Computed values

Q: What does SevenNet-0 (machine-learned potential) give for Ac2HfN2Te2 in I4/mmm?
A: The E_form is -1.6 eV per atom.